First-principles data

The reaction Ta-N-H* + TiCl4 → Ta-N-TiCl3* + HCl (next cycle's ligand exchange; following N-H* + TaCl5 → N-TaCl4* + HCl and then N-TaCl4* + NH3 → N-TaCl3(NH2)* + HCl and then N-TaCl3(NH2)* + NH3 → N-TaCl2(NH2)2* + HCl and then N-TaCl2(NH2)2* + NH3 → N-TaCl(NH2)3* + HCl and then N-TaCl(NH2)3* + NH3 → N-Ta(NH2)4* + HCl; the grafted Ta is bonded to one NH of the surface) on β-Si3N4(0001) (NH2: 6.0/nm², NH: 6.0/nm²) (lateral cell size 1.50 nm²) was studied in r2SCAN+rVV10 (remark: the saddle covers only a later part of the step), where its Ti-N distance at the transition state (a bond that the reaction forms) equals 1.96 Å, its N-H distance at the transition state (a bond that the reaction breaks) equals 1.43 Å, its Ti-Cl distance at the transition state (a bond that the reaction breaks) equals 4.01 Å and its lower bound on the transition state's imaginary frequency equals 363 cm-1.